strontium molybdate(IV) (space group #221) / PBE / cell volume per atom: 13 Å^3/atom
EuCuSi (space group #194) / r2SCAN / G: 38 GPa / elastic modulus: 97 GPa
CaCoIr (space group #74) / r2SCAN / cell volume per atom: 17 Å^3/atom
Gd₃InN (space group #221) / r2SCAN / net magnetization: 4.4 μB per atom
BaTiWO₆ (space group #150) / r2SCAN / mass density: 5.77 g cm⁻³ / atomization energy per atom: 6.52 eV atom⁻¹
Ir5Pt4Pb (space group P4/mmm) / PBE / cell volume per atom: 16 Å^3/atom
NbSi₂N₄ (space group #194) / r2SCAN / mass density: 4.50 g cm⁻³ / energy above the convex hull of competing phases: 109 meV atom⁻¹ / atomization energy per atom: 6.14 eV atom⁻¹ / density of states at the Fermi level: 0.11 per eV per atom
CsSbP2S6 (space group P21) / HSE06 / theoretical energy band gap: 3.1 eV